Calculated properties

r2SCAN gives an ordered alloy with Cl on 1 of 8 N sites in TiN (Fm-3m) (neutral Ti8N7Cl cell of symmetry Fm-3m, in tension along [100], other stresses relaxed) a transverse strain along [010] at 15% tensile strain of -2.3 %, a transverse strain along [010] at 17.5% tensile strain of -2.6 %, a transverse strain along [010] at 20% tensile strain of -2.8 % and a transverse strain along [010] at 22.5% tensile strain of -3.1 %. r2SCAN gives hexagonal VSi2 (P6222, no. 180) (C40 structure, uniaxial tension along [10-10], all other stress components relaxed) a transverse strain perpendicular to the loading direction and to [-12-10] at 1% tensile strain of -0.2 %, a transverse strain perpendicular to the loading direction and to [-12-10] at 2.5% tensile strain of -0.4 %, a transverse strain perpendicular to the loading direction and to [-12-10] at 5% tensile strain of -0.7 %, a transverse strain perpendicular to the loading direction and to [-12-10] at 7.5% tensile strain of -1.1 %, a transverse strain perpendicular to the loading direction and to [-12-10] at 10% tensile strain of -1.4 % and a transverse strain perpendicular to the loading direction and to [-12-10] at 12.5% tensile strain of -1.8 %. r2SCAN predicts that cubic AlAs (F-43m, no. 216) (relaxed [100] tensile loading at a fixed hydrostatic pressure of −2 GPa, stress and strain measured from equilibrium at that pressure) has a transverse strain perpendicular to the loading direction and to [010] at 30% tensile strain of -4.0 %, a transverse strain perpendicular to the loading direction and to [010] at 32.5% tensile strain of -4.0 %, a transverse strain perpendicular to the loading direction and to [010] at 35% tensile strain of -4.4 %, a transverse strain perpendicular to the loading direction and to [010] at 37.5% tensile strain of -4.7 % and a transverse strain perpendicular to the loading direction and to [010] at 40% tensile strain of -5.6 %. r2SCAN gives cubic NbC (Fm-3m, no. 225) (stretched along [110], otherwise unconstrained) (remark: past the first instability in r2SCAN) a transverse strain perpendicular to the loading direction and to [001] at 25% tensile strain of -7.1 %, a transverse strain perpendicular to the loading direction and to [001] at 27.5% tensile strain of -7.6 %, a transverse strain perpendicular to the loading direction and to [001] at 30% tensile strain of -7.7 %, a transverse strain perpendicular to the loading direction and to [001] at 32.5% tensile strain of -8.1 %, a transverse strain perpendicular to the loading direction and to [001] at 35% tensile strain of -8.2 % and a transverse strain perpendicular to the loading direction and to [001] at 37.5% tensile strain of -8.4 %. r2SCAN gives cubic Ru (Fm-3m, no. 225) ([111] tensile test at a constant confining pressure of 8 GPa, other stresses relaxed, stress and strain measured from the hydrostatically compressed state) (remark: past the first instability in r2SCAN) a transverse strain perpendicular to the loading direction and to [1-10] at 20% tensile strain of -2.8 %, a transverse strain perpendicular to the loading direction and to [1-10] at 22.5% tensile strain of -3.1 % and a transverse strain perpendicular to the loading direction and to [1-10] at 25% tensile strain of -3.4 %. r2SCAN gives tetragonal TiO2 (I41/amd, no. 141) (anatase, tension in the [110] direction, remaining stresses allowed to relax) (remark: past the first instability in r2SCAN) a transverse strain along [001] at 7.5% tensile strain of -2.8 %, a transverse strain along [001] at 10% tensile strain of -3.6 %, a transverse strain along [001] at 12.5% tensile strain of -4.3 %, a transverse strain along [001] at 15% tensile strain of -4.9 %, a transverse strain along [001] at 17.5% tensile strain of -5.5 % and a transverse strain along [001] at 20% tensile strain of -6.0 %. r2SCAN gives orthorhombic TiSi2 (Cmcm, no. 63) (C49 (a < c < b), tension along [010] with the remaining stresses relaxed) a transverse strain along [100] at 15% tensile strain of -2.3 %, a transverse strain along [100] at 17.5% tensile strain of -2.6 %, a transverse strain along [100] at 20% tensile strain of -2.8 %, a transverse strain along [100] at 22.5% tensile strain of -3.1 %, a transverse strain along [100] at 23.8% tensile strain of -3.1 % and a transverse strain along [100] at 25% tensile strain of -3.2 %. r2SCAN gives an ordered alloy with antimony at a site fraction x = 1/8 on the arsenic sublattice of GaAs (F-43m, no. 216) (neutral Ga8As7Sb supercell, space group F-43m, uniaxial tension along [111], all other stress components relaxed) a transverse strain along [1-10] at 15% tensile strain of -1.4 %, a transverse strain along [1-10] at 16.2% tensile strain of -1.4 % and a transverse strain along [1-10] at 17.5% tensile strain of -1.4 %. r2SCAN gives an ordered alloy with tungsten at a site fraction x = 1/16 on the molybdenum sublattice of Mo (Im-3m, no. 229) (Mo15W (Pm-3m), neutral cell, [100] uniaxial tension with lateral and shear stresses relaxed) a transverse strain along [010] at 1% tensile strain of -0.2 %, a transverse strain along [010] at 2.5% tensile strain of -0.6 %, a transverse strain along [010] at 5% tensile strain of -1.2 %, a transverse strain along [010] at 7.5% tensile strain of -1.8 %, a transverse strain along [010] at 10% tensile strain of -2.4 % and a transverse strain along [010] at 12.5% tensile strain of -3.2 %. r2SCAN predicts that NbAl3 (I4/mmm) (D022 structure, in tension along [100], other stresses relaxed) (remark: past the first instability in r2SCAN) has a transverse strain along [010] at 15% tensile strain of -5.4 %, a transverse strain along [010] at 15.7% tensile strain of -6.0 %, a transverse strain along [010] at 16.2% tensile strain of -6.6 %, a transverse strain along [010] at 16.9% tensile strain of -7.3 % and a transverse strain along [010] at 17.5% tensile strain of -9.1 %. r2SCAN predicts that InAs (F-43m) (in compression along [100], other stresses relaxed) has a lateral strain normal to both the load axis and [010] at 12% axial compression of 4.8 %, a lateral strain normal to both the load axis and [010] at 14% axial compression of 5.6 %, a lateral strain normal to both the load axis and [010] at 16% axial compression of 6.5 %, a lateral strain normal to both the load axis and [010] at 18% axial compression of 7.4 %, a lateral strain normal to both the load axis and [010] at 20% axial compression of 8.3 % and a lateral strain normal to both the load axis and [010] at 22% axial compression of 9.2 %. r2SCAN gives WC (P-6m2) (WC-type structure, under a constant hydrostatic tension of 2 GPa, in tension along [0001], other stresses relaxed, stress and strain counted from the hydrostatic state) (remark: past the first instability in r2SCAN) a transverse strain perpendicular to the loading direction and to [2-1-10] at 27.5% tensile strain of -3.8 %, a transverse strain perpendicular to the loading direction and to [2-1-10] at 30% tensile strain of -4.2 %, a transverse strain perpendicular to the loading direction and to [2-1-10] at 32.5% tensile strain of -4.6 % and a transverse strain perpendicular to the loading direction and to [2-1-10] at 35% tensile strain of -5.0 %. r2SCAN gives orthorhombic ZrO2 (Pca21, no. 29) (polar orthorhombic, axes b < c < a, uniaxial tension along [001], other stresses relaxed) a transverse strain along [100] at 8.8% tensile strain of -0.9 % and a transverse strain along [100] at 10% tensile strain of -0.5 %. r2SCAN predicts that orthorhombic HfO2 (Pca21, no. 29) (polar orthorhombic, axes b < c < a, uniaxial tension along [001], other stresses relaxed) has a transverse strain along [100] at 1% tensile strain of -0.2 %, a transverse strain along [100] at 2.5% tensile strain of -0.5 %, a transverse strain along [100] at 5% tensile strain of -0.8 %, a transverse strain along [100] at 7.5% tensile strain of -1.0 %, a transverse strain along [100] at 8.8% tensile strain of -1.1 % and a transverse strain along [100] at 9.1% tensile strain of -1.1 %. r2SCAN predicts that cubic ZnTe (F-43m, no. 216) (stretched along [100], otherwise unconstrained) has a transverse strain along [010] at 15% tensile strain of -4.1 %, a transverse strain along [010] at 17.5% tensile strain of -4.6 %, a transverse strain along [010] at 20% tensile strain of -5.0 %, a transverse strain along [010] at 22.5% tensile strain of -5.4 %, a transverse strain along [010] at 25% tensile strain of -5.7 % and a transverse strain along [010] at 27.5% tensile strain of -6.0 %. r2SCAN gives an ordered alloy with Cu on 1 of 16 W sites in W (Im-3m) (neutral W15Cu cell of symmetry Pm-3m, in tension along [100], other stresses relaxed) a transverse strain perpendicular to the loading direction and to [010] at 1% tensile strain of -0.3 %, a transverse strain perpendicular to the loading direction and to [010] at 2.5% tensile strain of -0.7 %, a transverse strain perpendicular to the loading direction and to [010] at 5% tensile strain of -1.4 %, a transverse strain perpendicular to the loading direction and to [010] at 7.5% tensile strain of -2.2 %, a transverse strain perpendicular to the loading direction and to [010] at 10% tensile strain of -3.0 % and a transverse strain perpendicular to the loading direction and to [010] at 12.5% tensile strain of -3.9 %. r2SCAN gives hexagonal ZnS (P63mc, no. 186) (wurtzite, uniaxial tension along [2-1-10], all other stress components relaxed) a transverse strain along [0001] at 1% tensile strain of -0.2 %, a transverse strain along [0001] at 2.5% tensile strain of -0.5 %, a transverse strain along [0001] at 5% tensile strain of -1.0 %, a transverse strain along [0001] at 7.5% tensile strain of -1.5 %, a transverse strain along [0001] at 10% tensile strain of -2.0 % and a transverse strain along [0001] at 12.5% tensile strain of -2.5 %. r2SCAN predicts that orthorhombic HfSi2 (Cmcm, no. 63) (C49 (axes c < a < b), relaxed uniaxial tension in the [001] direction) (remark: past the first instability in r2SCAN) has a transverse strain along [100] at 26.2% tensile strain of -6.3 %. r2SCAN gives cubic CdSe (F-43m, no. 216) (stretched along [100], otherwise unconstrained) a transverse strain along [010] at 1% tensile strain of -0.4 %, a transverse strain along [010] at 2.5% tensile strain of -1.1 %, a transverse strain along [010] at 5% tensile strain of -2.1 %, a transverse strain along [010] at 7.5% tensile strain of -3.0 %, a transverse strain along [010] at 10% tensile strain of -4.0 % and a transverse strain along [010] at 12.5% tensile strain of -4.9 %.